Computed values

Within harmonic transition-state theory on optB88-vdW//rev-vdW-DF2, the reaction RuO3* → RuO2* + O* on Ru(0001) precovered with 9.8 O per nm² (1.02 nm² cell) (remark: the same calculation in rev-vdW-DF2 missed its lab check on clean surfaces' barriers) is found to have a log10 of the rate constant of the forward reaction in s⁻¹ at 200 °C of 8.6, a log10 of the rate constant of the forward reaction in s⁻¹ at 300 °C of 9.4, a log10 of the rate constant of the forward reaction in s⁻¹ at 400 °C of 10.0 and a 300 °C reverse rate constant per site at unit coverages, log10(k/s⁻¹) of 6.9.

Within r2SCAN on r2SCAN+rVV10 geometries, a free-standing (001) film of 6 cation layers cut from anatase (I41/amd) TiO2 (2×2 cell, with 3 NH3 taken up on each face per 57 Å² cell) (remark: not checked against measurements) is found to have a surface energy per unit area (mean of both faces, relative to the crystal and free NH3 at 0 K) of 0.47 J m⁻² and an average adsorption energy E_ads per NH3 molecule, referenced to the clean slab (negative if favourable) of -0.843 eV.

Within ωB97X-D3(BJ), gaseous YO⁻ (singlet, anion of: yttrium monoxide) is found to have a zero-point vibrational energy of 0.051 eV and a vibrational wavenumber in the harmonic approximation of 823 cm^-1.

Within r2SCAN+rVV10, ZnEt2 adsorbed on fluorinated monoclinic HfO2(001), with 7.6 bridging F per nm² (coverage 0.95 per nm², intact) (remark: one of several forms of this termination; the surface is metastable, as it has a lower form) is found to have a total Bader charge summed over the adsorbate atoms, net of nuclear charge of 0.11 e and a change in vacuum level on adsorption of -0.39 eV.

Within r2SCAN+rVV10, the etch step (*Ge)3GeF + HF(g) → (*Ge)2GeF2 + *GeH (HF breaking the Ge-Ge back bond) on F-terminated Ge(111) (one F per surface Ge atom) (1.25 nm² cell) (remark: this method missed its lab check on barriers; a structure isn't fully relaxed) is found to have a ΔETS vs. isolated reactants of 1.46 eV.

Within r2SCAN, Pt on In's site in bixbyite In2O3 in Ia-3 (S6-symmetric In site, charge +1) is found to have a Pt displacement from the ideal lattice site of 0.00 angstrom.

Within PBEsol (partly with r2SCAN force constants) + T-matrix and Boltzmann transport, Ba on Al's site in alpha-Al2O3 in R-3c (charge -1, Ba relaxed off the site, no free-carrier scattering, 1e20 defects/cm³, averaged over directions) (remark: the same calculation in r2SCAN missed its lab check on dopants that give free carriers; the defect's scattering is probably a little low) is found to have a loss of lattice thermal conductivity (LTC) at 300 K of 34 % and an excess thermal resistivity at 300 K of 14 m K/kW.

Within PBEsol on HSE06 geometries, a Si dangling bond (backed by three O) (charge +1; 3.4 Å into the amorphous SiO2 from the interface; nearest its centre are Si at 0.0 Å, O at 1.6 Å and O at 1.6 Å) in a stack of SiO2/Si(001) stack (structure 4) (remark: atoms' shifts narrowly missed their lab check; one small model of the interface) is found to have a defect-induced initial-state ΔEB(Si 2p) for one atom at a distance of 2.9 Å from the defect center of 1.08 eV, an initial-state ΔBE(Si 2p) due to the defect (single atom, lower ΔBE of 2 site types 3.0 Å from defect center) of 0.80 eV, a defect-induced Si 2p core-level binding energy shift (initial-state approximation, single atom at 3.0 Å from the defect centre, higher-valued of 2 groups there) of 1.41 eV, a defect-induced initial-state ΔEB(O 1s) for one atom at a distance of 3.0 Å from the defect center of 1.21 eV, a defect-induced initial-state ΔEB(O 1s) for one atom at a distance of 3.5 Å from the defect center of 0.66 eV and a defect-induced initial-state ΔEB(O 1s) for one atom at a distance of 3.6 Å from the defect center of 0.71 eV.